Relaxed structures from a DFT study of Ca on Ga's site at the threading screw (c-type) dislocation in GaN (P63mc)

They can include metastable forms and reference structures, such as a clean host or a free molecule. Learned potentials proposed many of the starting structures, and made any amorphous part.

The defect in the dipole's cell (CaGa335N336, net moment 1 μB), relaxed in r2SCAN:
672
Lattice="17.5781 -19.2567 2.5678 20.6375 19.2567 -2.5087 0 0 10.3674" pbc="T T T"
N 15.38 13.298 -1.384
N 16.966 10.534 -1.335
N 23.313 10.565 -1.308
N 24.895 13.33 -1.296
N 20.138 10.554 -1.244
N 18.547 13.312 -1.187
N 21.722 13.324 -1.162
N 23.293 16.093 -0.993
Ga 13.749 8.695 -0.912
Ga 26.52 8.734 -0.899
N 20.118 16.082 -0.947
Ga 15.345 11.448 -0.794
Ga 15.343 5.948 -0.656
Ga 24.919 5.992 -0.689
Ga 16.94 8.701 -0.681
Ga 23.328 8.729 -0.673
Ga 24.924 11.478 -0.738
Ga 20.133 8.719 -0.599
Ga 18.535 11.458 -0.617
Ga 21.731 11.47 -0.599
Ga 16.935 14.203 -0.569
Ga 18.539 5.962 -0.508
Ga 21.727 5.984 -0.516
Ga 20.128 14.21 -0.459
Ga 23.321 14.221 -0.512
N 4.249 3.24 -0.251
Ga 16.95 3.212 -0.325
Ga 20.14 3.222 -0.277
Ga 23.314 3.256 -0.346
Ga 18.522 16.952 -0.237
Ga 21.706 16.963 -0.225
Ga 12.194 0.462 0.021
Ga 15.379 0.466 -0.007
Ga 18.559 0.468 0.007
Ga 21.726 0.474 0.024
Ga 24.828 0.534 -0.005
N 32.826 3.216 -0.006
N 7.495 3.229 0.06
N 9.262 0.387 0.234
Ga 2.635 2.287 0.231
Ga 23.375 -2.263 0.408
Ga 5.829 2.286 0.353
Ga 34.468 2.261 0.381
N 28.256 -3.185 0.506
Ga 13.823 -2.283 0.481
N 9.052 5.949 0.506
N 31.257 6.004 0.453
Ga 31.267 2.252 0.635
N 29.66 3.319 0.586
Ga 26.55 -2.286 0.713
N 10.619 8.703 0.703
N 29.659 8.74 0.723
Ga 24.972 -5.023 0.817
N 8.946 -3.144 0.772
N 10.737 3.213 0.81
Ga 32.878 5.026 0.834
N 7.429 -5.922 0.913
Ga 12.242 -5.021 0.904
Ga 10.633 -2.242 0.935
Ga 9.05 2.384 0.873
Ga 7.393 5.031 0.875
N 28.07 5.983 0.913
N 12.22 5.944 0.975
N 13.792 8.695 1.044
Ga 10.65 -7.765 1.134
Ga 26.565 -7.785 1.096
N 26.484 8.74 1.057
Ga 28.149 -5.011 1.22
N 31.386 -3.173 1.159
Ga 8.985 7.778 1.156
N 15.388 11.446 1.159
N 24.898 11.5 1.218
N 5.813 -3.163 1.312
N 26.525 3.179 1.32
Ga 29.743 5.092 1.292
N 15.369 5.92 1.301
N 24.905 5.963 1.268
N 16.961 8.69 1.273
N 23.313 8.725 1.282
N 18.55 11.468 1.336
Ga 9.062 -4.982 1.358
N 28.73 0.655 1.404
N 13.796 3.137 1.44
Ga 10.581 5.023 1.394
N 18.546 5.937 1.446
N 21.717 5.967 1.438
N 20.133 8.714 1.354
N 21.724 11.482 1.354
N 16.974 14.227 1.385
N 23.307 14.254 1.443
Ga 7.477 -7.767 1.49
Ga 29.738 -7.796 1.456
N 34.525 -3.175 1.522
Ga 29.734 -2.232 1.521
Ga 12.162 7.785 1.542
Ga 28.114 7.817 1.531
N 20.136 14.237 1.494
N 16.965 3.167 1.632
N 23.299 3.236 1.607
Ga 31.324 -5.048 1.693
N 7.161 -0.371 1.66
N 20.141 3.185 1.678
Ga 13.755 10.533 1.653
Ga 26.522 10.571 1.708
N 18.546 16.993 1.716
N 21.712 17.002 1.729
Ga 5.875 -5.03 1.78
N 4.165 -0.391 1.804
Ga 28.249 2.465 1.759
Ga 26.53 5.064 1.8
Ga 15.345 7.781 1.842
Ga 24.931 7.815 1.839
Ga 15.364 13.26 1.845
Ga 7.396 -2.252 1.885
N 1.028 -0.411 1.852
N 32.913 -0.387 1.873
N 36.081 -0.416 1.922
N 29.606 -0.21 1.945
N 15.402 0.395 1.949
N 24.774 0.516 1.886
Ga 13.749 5.027 1.871
Ga 16.948 10.528 1.895
Ga 23.333 10.562 1.922
Ga 24.928 13.32 1.932
N 12.244 0.29 1.976
N 18.564 0.418 1.962
N 21.717 0.426 1.975
Ga 18.542 7.792 1.997
Ga 21.732 7.815 1.998
Ga 20.137 10.55 1.987
Ga 18.541 13.287 2.043
Ga 12.227 2.219 2.055
Ga 16.947 5.041 2.098
Ga 23.323 5.087 2.082
Ga 21.733 13.302 2.067
N 18.612 -16.024 2.249
Ga 4.25 -2.28 2.185
Ga 32.914 -2.304 2.157
N 2.62 2.35 2.187
Ga 20.14 5.054 2.16
Ga 23.322 16.057 2.235
N 15.402 -16.03 2.301
N 17.01 -2.339 2.28
N 20.199 -2.331 2.268
Ga 8.803 0.342 2.308
Ga 15.376 2.287 2.318
Ga 24.882 2.339 2.269
N 34.447 2.338 2.342
N 5.805 2.379 2.302
Ga 20.128 16.04 2.281
N 13.832 -2.361 2.433
N 23.407 -2.32 2.364
Ga 18.557 2.299 2.397
Ga 21.739 2.308 2.389
N 17.003 -13.29 2.499
N 20.212 -13.287 2.511
N 18.608 -5.075 2.488
N 21.806 -5.068 2.545
N 13.797 -13.289 2.645
N 18.608 -10.551 2.606
N 17.009 -7.815 2.63
N 20.21 -7.811 2.622
N 15.416 -5.08 2.583
Ga 2.605 0.461 2.588
Ga 5.717 0.474 2.583
N 31.235 2.391 2.617
N 23.425 -13.291 2.694
N 15.405 -10.552 2.679
N 21.814 -10.551 2.688
N 26.659 -2.415 2.652
Ga 16.992 -0.455 2.701
Ga 20.155 -0.449 2.706
Ga 23.343 -0.413 2.726
Ca 26.805 -0.141 2.67
Ga 34.51 0.439 2.691
Ga 31.454 0.533 2.728
Ga 37.666 0.452 2.667
Ga 17.02 -16.975 2.8
N 13.814 -7.812 2.79
N 23.409 -7.809 2.767
N 24.995 -5.065 2.767
Ga 13.839 -0.46 2.753
N 8.963 2.268 2.829
N 7.422 5.059 2.829
N 32.844 5.074 2.791
N 25.016 -10.552 2.924
N 12.209 -10.524 2.899
N 12.23 -5.089 2.857
N 10.676 -2.421 2.896
Ga 18.611 -3.205 2.981
Ga 21.802 -3.19 3.023
Ga 4.203 3.212 2.976
Ga 15.421 -14.227 3.12
Ga 18.609 -14.222 3.058
Ga 21.794 -14.221 3.148
N 10.61 -7.767 3.091
N 26.603 -7.799 3.051
Ga 15.44 -3.21 3.067
Ga 10.714 -0.535 3.106
N 9.031 7.765 3.114
Ga 17.017 -11.472 3.234
Ga 20.201 -11.468 3.242
Ga 17.025 -5.962 3.205
Ga 20.205 -5.954 3.189
N 28.217 -5.069 3.175
Ga 25.015 -3.162 3.223
Ga 32.872 3.198 3.211
Ga 15.43 -8.719 3.339
Ga 18.612 -8.714 3.258
Ga 21.794 -8.712 3.33
Ga 23.383 -5.95 3.328
N 9.008 -4.989 3.319
Ga 7.378 3.179 3.272
N 29.629 5.008 3.259
Ga 13.83 -11.467 3.379
Ga 23.384 -11.469 3.407
N 29.789 -7.803 3.413
N 7.432 -7.75 3.448
Ga 13.853 -5.971 3.381
Ga 12.3 -3.239 3.362
N 10.627 4.97 3.356
Ga 24.974 -8.712 3.548
N 29.91 -2.415 3.471
N 12.204 7.751 3.5
N 28.068 7.792 3.488
Ga 12.242 -8.695 3.563
Ga 26.555 -5.946 3.622
N 31.408 -5.075 3.642
N 13.792 10.525 3.609
Ga 10.662 -11.441 3.669
Ga 10.654 -5.93 3.721
N 5.843 -4.979 3.738
Ga 28.151 -3.216 3.712
N 27.936 2.154 3.731
Ga 8.979 5.924 3.731
Ga 31.287 5.939 3.687
N 26.487 10.563 3.664
N 7.427 -2.171 3.844
N 13.795 4.985 3.828
N 26.467 5.017 3.757
N 15.377 7.762 3.798
N 24.899 7.795 3.794
N 16.967 10.534 3.848
N 15.383 13.297 3.797
Ga 9.063 -8.687 3.892
Ga 28.149 -8.714 3.879
Ga 29.603 3.172 3.873
N 18.553 7.779 3.95
Ga 10.572 8.696 3.93
N 20.139 10.553 3.94
N 23.314 10.56 3.876
N 24.895 13.328 3.888
Ga 29.744 -5.974 4.048
Ga 9.079 -3.163 3.977
N 12.241 2.176 4.001
Ga 10.566 3.138 4.003
N 23.307 5.035 4.036
N 21.725 7.795 3.951
Ga 29.7 8.72 3.951
N 18.546 13.313 3.997
N 21.722 13.323 4.022
Ga 7.477 -5.927 4.141
N 32.985 -2.263 4.107
N 4.253 -2.232 4.141
N 16.966 5.011 4.053
N 20.14 5.027 4.114
Ga 28.101 5.966 4.139
Ga 29.775 -0.671 4.206
N 24.877 2.251 4.238
Ga 12.154 5.93 4.203
N 20.116 16.083 4.237
N 23.292 16.092 4.191
N 15.381 2.246 4.272
N 21.726 2.271 4.346
Ga 13.75 8.695 4.272
Ga 26.52 8.726 4.287
Ga 31.375 -3.29 4.388
N 18.556 2.263 4.352
Ga 15.346 11.448 4.388
Ga 24.925 11.475 4.446
Ga 5.896 -3.175 4.537
N 2.645 0.501 4.541
N 5.848 0.535 4.515
Ga 26.51 3.209 4.541
Ga 15.344 5.947 4.528
Ga 24.925 5.974 4.498
Ga 16.941 8.7 4.502
Ga 23.331 8.723 4.511
N 34.502 0.482 4.645
N 37.676 0.491 4.62
Ga 20.135 8.716 4.585
Ga 18.536 11.458 4.567
Ga 21.732 11.468 4.584
Ga 16.934 14.205 4.615
Ga 34.522 -3.233 4.75
N 13.772 -0.51 4.709
N 16.97 -0.493 4.656
N 20.147 -0.488 4.66
N 23.304 -0.492 4.694
N 31.332 0.417 4.669
Ga 13.742 3.199 4.663
Ga 18.541 5.961 4.675
Ga 21.733 5.975 4.67
Ga 20.128 14.21 4.724
Ga 23.321 14.221 4.672
N 17.007 -16.919 4.757
Ga 23.328 3.227 4.836
N 18.594 -3.231 4.937
N 26.406 -0.571 4.922
Ga 7.506 -0.402 4.899
N 4.249 3.24 4.933
Ga 16.952 3.211 4.858
Ga 20.144 3.221 4.905
Ga 18.519 16.954 4.946
N 18.603 -14.176 5.012
N 15.388 -3.234 5.023
N 21.797 -3.232 4.981
Ga 4.259 -0.449 5.038
Ga 21.705 16.963 4.959
N 15.404 -14.182 5.075
N 21.801 -14.168 5.101
N 20.207 -5.969 5.143
Ga 1.06 -0.462 5.082
Ga 32.918 -0.514 5.103
N 10.463 -0.406 5.087
Ga 27.981 0.409 5.065
N 17.004 -11.445 5.188
N 20.206 -11.441 5.195
N 18.607 -8.707 5.211
N 17.001 -5.97 5.159
N 25.01 -3.247 5.188
Ga 36.095 -0.478 5.15
Ga 12.195 0.462 5.205
Ga 15.38 0.466 5.178
Ga 18.561 0.468 5.191
Ga 21.73 0.475 5.197
Ga 24.883 0.456 5.211
N 7.495 3.229 5.243
N 32.812 3.212 5.174
N 13.802 -11.445 5.334
N 15.402 -8.707 5.293
N 21.811 -8.711 5.284
N 13.793 -5.964 5.337
N 23.41 -5.977 5.285
N 12.164 -3.206 5.325
N 23.41 -11.451 5.361
N 9.262 0.387 5.419
Ga 2.634 2.288 5.414
Ga 15.42 -16.06 5.528
Ga 18.604 -16.051 5.477
N 12.197 -8.702 5.52
N 25.015 -8.721 5.506
Ga 17.004 -2.286 5.509
Ga 20.19 -2.283 5.494
Ga 5.828 2.286 5.537
N 10.605 -11.467 5.626
N 26.62 -5.963 5.584
Ga 23.379 -2.281 5.576
Ga 34.463 2.262 5.563
N 31.232 5.967 5.641
Ga 17.012 -13.303 5.728
Ga 20.194 -13.297 5.74
N 10.589 -5.934 5.681
Ga 18.607 -5.037 5.718
N 28.255 -3.181 5.692
Ga 13.822 -2.284 5.665
N 9.052 5.948 5.69
Ga 18.606 -10.546 5.836
N 9.019 -8.699 5.849
N 28.198 -8.73 5.837
Ga 15.424 -5.039 5.814
Ga 21.793 -5.035 5.774
Ga 31.262 2.26 5.837
N 29.575 3.203 5.807
Ga 13.831 -13.303 5.87
Ga 23.377 -13.303 5.92
Ga 15.423 -10.548 5.909
Ga 21.791 -10.546 5.918
Ga 17.016 -7.793 5.86
Ga 20.202 -7.791 5.852
Ga 26.546 -2.269 5.868
N 10.619 8.7 5.886
N 29.654 8.732 5.906
Ga 13.832 -7.791 6.021
Ga 23.385 -7.794 5.996
N 29.796 -5.962 6.005
Ga 24.97 -5.033 5.988
N 8.946 -3.145 5.956
N 10.738 3.213 5.994
Ga 32.874 5.022 6.022
Ga 12.237 -10.545 6.128
N 7.428 -5.925 6.097
Ga 12.241 -5.022 6.089
Ga 10.632 -2.243 6.12
Ga 9.05 2.384 6.057
Ga 7.393 5.03 6.059
N 28.059 5.967 6.092
Ga 24.978 -10.556 6.151
N 12.22 5.943 6.159
N 13.792 8.694 6.228
N 26.484 8.732 6.241
Ga 10.649 -7.769 6.318
Ga 26.566 -7.787 6.277
N 31.386 -3.173 6.327
Ga 8.984 7.776 6.34
N 15.392 11.435 6.342
Ga 28.15 -5.012 6.386
N 24.898 11.497 6.401
Ga 9.061 -4.984 6.542
N 5.812 -3.164 6.496
N 26.504 3.161 6.507
Ga 29.709 5.034 6.465
N 15.37 5.919 6.485
N 24.904 5.952 6.452
N 16.964 8.685 6.457
N 20.137 8.707 6.539
N 23.314 8.72 6.465
N 18.553 11.464 6.52
N 21.725 11.479 6.538
Ga 29.739 -7.797 6.641
N 13.798 3.136 6.624
Ga 10.582 5.023 6.578
N 18.55 5.932 6.63
N 21.727 5.949 6.624
N 16.976 14.223 6.569
N 23.308 14.252 6.626
Ga 7.476 -7.77 6.674
N 34.519 -3.171 6.707
Ga 29.73 -2.257 6.738
Ga 12.162 7.784 6.726
Ga 28.113 7.804 6.714
N 20.138 14.236 6.678
N 7.161 -0.372 6.844
N 16.969 3.165 6.815
N 23.327 3.183 6.792
Ga 13.755 10.531 6.837
Ga 31.329 -5.045 6.872
N 20.15 3.178 6.862
Ga 26.522 10.566 6.891
N 18.548 16.992 6.899
N 21.713 17.001 6.913
Ga 5.875 -5.031 6.964
N 1.025 -0.411 7.037
N 4.164 -0.391 6.988
N 28.306 0.351 6.981
Ga 28.137 2.3 7.019
Ga 26.529 5.047 6.978
Ga 15.346 7.779 7.026
Ga 24.93 7.807 7.022
Ga 15.372 13.246 7.03
Ga 7.396 -2.253 7.069
N 32.888 -0.377 7.068
N 36.072 -0.413 7.107
N 15.407 0.394 7.133
N 18.578 0.417 7.146
Ga 13.75 5.026 7.054
Ga 16.951 10.522 7.079
Ga 23.334 10.558 7.105
Ga 24.929 13.318 7.115
N 29.606 -0.3 7.221
N 12.246 0.289 7.16
N 21.757 0.422 7.154
N 24.95 0.413 7.199
Ga 12.228 2.219 7.239
Ga 18.544 7.788 7.181
Ga 21.737 7.805 7.181
Ga 20.14 10.546 7.17
Ga 18.544 13.284 7.226
Ga 32.903 -2.301 7.343
Ga 16.948 5.039 7.282
Ga 20.143 5.048 7.345
Ga 23.333 5.058 7.259
Ga 21.734 13.3 7.251
N 18.611 -16.024 7.433
Ga 4.249 -2.28 7.369
N 2.62 2.35 7.37
Ga 23.323 16.056 7.418
N 15.399 -16.03 7.485
N 17.012 -2.339 7.463
N 20.204 -2.331 7.451
N 23.408 -2.339 7.537
Ga 8.803 0.342 7.492
Ga 15.378 2.287 7.503
Ga 24.928 2.314 7.465
N 34.448 2.342 7.523
N 5.804 2.379 7.486
Ga 20.13 16.039 7.465
N 13.833 -2.362 7.617
Ga 18.561 2.298 7.581
Ga 21.747 2.303 7.58
N 17.001 -13.291 7.683
N 20.211 -13.287 7.694
N 18.61 -5.075 7.672
N 21.807 -5.07 7.729
N 13.791 -13.292 7.828
N 18.607 -10.551 7.79
N 17.008 -7.815 7.813
N 20.21 -7.811 7.805
N 15.416 -5.081 7.767
Ga 2.603 0.461 7.772
Ga 5.717 0.474 7.766
N 31.241 2.426 7.818
N 23.425 -13.291 7.878
N 15.402 -10.554 7.863
N 21.814 -10.55 7.872
N 25.006 -5.064 7.946
N 26.645 -2.361 7.853
Ga 13.841 -0.46 7.937
Ga 16.999 -0.455 7.885
Ga 20.171 -0.449 7.889
Ga 23.339 -0.447 7.921
Ga 34.494 0.442 7.875
Ga 31.383 0.546 7.888
Ga 37.661 0.452 7.85
Ga 17.018 -16.975 7.983
N 13.811 -7.816 7.974
N 23.411 -7.808 7.951
N 12.23 -5.091 8.04
Ga 26.532 -0.46 7.995
N 8.963 2.268 8.013
N 7.422 5.059 8.012
N 32.852 5.084 7.977
N 25.015 -10.555 8.107
N 12.2 -10.537 8.083
N 10.677 -2.422 8.079
Ga 18.608 -14.222 8.242
N 26.6 -7.806 8.234
Ga 18.612 -3.204 8.165
Ga 21.798 -3.196 8.211
Ga 4.203 3.212 8.159
Ga 15.419 -14.227 8.303
Ga 21.793 -14.221 8.332
N 10.608 -7.771 8.275
N 28.197 -5.077 8.346
Ga 15.441 -3.211 8.251
Ga 10.715 -0.535 8.289
N 9.031 7.766 8.298
Ga 17.015 -11.472 8.418
Ga 20.201 -11.468 8.425
Ga 18.612 -8.715 8.442
Ga 17.025 -5.962 8.388
Ga 20.204 -5.955 8.373
Ga 24.984 -3.186 8.408
Ga 32.889 3.208 8.403
N 29.643 5.068 8.418
Ga 15.429 -8.72 8.522
Ga 21.794 -8.711 8.514
Ga 23.384 -5.951 8.511
N 9.008 -4.991 8.502
Ga 12.3 -3.24 8.546
Ga 7.378 3.179 8.456
N 10.626 4.97 8.539
Ga 13.828 -11.469 8.563
Ga 23.383 -11.47 8.591
N 7.432 -7.754 8.631
N 29.785 -7.805 8.597
Ga 13.852 -5.973 8.564
Ga 12.239 -8.702 8.746
Ga 24.972 -8.716 8.733
N 29.925 -2.539 8.668
N 12.203 7.751 8.684
N 28.07 7.806 8.671
Ga 10.651 -11.461 8.85
Ga 26.551 -5.961 8.811
N 31.42 -5.103 8.822
N 13.791 10.526 8.792
N 26.487 10.569 8.847
Ga 10.654 -5.932 8.905
N 5.843 -4.98 8.922
Ga 28.168 -3.253 8.925
N 26.466 5.054 8.935
Ga 8.979 5.925 8.914
Ga 31.299 5.967 8.863
N 7.427 -2.172 9.028
N 27.984 2.306 8.97
Ga 29.665 3.259 9.027
N 13.794 4.985 9.012
N 15.376 7.763 8.981
N 24.896 7.808 8.976
Ga 9.062 -8.693 9.075
Ga 28.148 -8.718 9.064
N 18.552 7.78 9.134
N 21.723 7.8 9.133
Ga 10.571 8.697 9.114
Ga 29.703 8.728 9.133
Ga 29.744 -5.976 9.228
Ga 9.079 -3.164 9.16
N 12.24 2.176 9.184
Ga 10.565 3.138 9.186
N 16.965 5.012 9.236
N 23.301 5.05 9.211
Ga 7.477 -5.929 9.324
N 32.983 -2.272 9.292
N 4.254 -2.233 9.325
Ga 29.752 -0.757 9.269
N 20.138 5.028 9.298
Ga 28.107 5.985 9.323
N 24.87 2.308 9.41
Ga 12.153 5.931 9.386
N 15.38 2.246 9.456
N 18.554 2.264 9.535
N 21.725 2.273 9.533
Ga 31.399 -3.33 9.591
Ga 5.896 -3.176 9.72
N 2.645 0.501 9.724
N 5.848 0.535 9.699
Ga 26.495 3.272 9.735
N 16.968 -0.493 9.838
N 20.144 -0.487 9.841
N 31.306 0.404 9.849
N 34.5 0.481 9.827
N 37.675 0.49 9.804
Ga 13.741 3.199 9.846
N 17.007 -16.918 9.94
Ga 34.526 -3.234 9.932
N 13.771 -0.509 9.892
N 23.289 -0.5 9.854
Ga 28.055 0.561 9.941
N 26.429 -0.437 10.008
N 18.595 -3.23 10.12
Ga 7.506 -0.403 10.083
N 18.604 -14.176 10.196
N 15.389 -3.233 10.207
N 21.801 -3.229 10.167
Ga 4.259 -0.45 10.221
N 15.406 -14.181 10.258
N 21.801 -14.168 10.285
N 17.003 -5.969 10.342
N 20.209 -5.968 10.327
Ga 1.06 -0.463 10.265
Ga 32.902 -0.507 10.269
Ga 36.093 -0.478 10.331
N 10.463 -0.406 10.27
N 17.006 -11.444 10.372
N 20.208 -11.44 10.378
N 18.608 -8.706 10.395
N 25.012 -3.223 10.365
N 23.41 -11.45 10.545
N 13.806 -11.44 10.518
N 15.404 -8.705 10.476
N 21.813 -8.708 10.468
N 13.795 -5.961 10.52
N 23.416 -5.968 10.467
N 12.165 -3.205 10.509
Ga 15.422 -16.059 10.711
Ga 18.604 -16.05 10.661
N 12.2 -8.695 10.702
N 25.015 -8.719 10.69
Ga 17.004 -2.285 10.693
Ga 20.19 -2.282 10.679
N 10.613 -11.446 10.805
N 26.618 -5.958 10.771
Ga 17.014 -13.302 10.912
Ga 20.195 -13.297 10.923
N 10.59 -5.931 10.864
Ga 18.608 -5.036 10.902
Ga 18.608 -10.545 11.02
N 9.02 -8.693 11.031
N 28.197 -8.729 11.021
Ga 17.018 -7.791 11.044
Ga 20.203 -7.789 11.036
Ga 15.425 -5.037 10.997
Ga 21.794 -5.032 10.959
Ga 13.838 -13.296 11.055
Ga 23.377 -13.302 11.104
Ga 15.426 -10.545 11.093
Ga 21.792 -10.545 11.101
Ga 13.834 -7.787 11.204
Ga 23.387 -7.789 11.18
N 29.793 -5.959 11.185
Ga 24.978 -10.554 11.336
Ga 12.243 -10.535 11.31
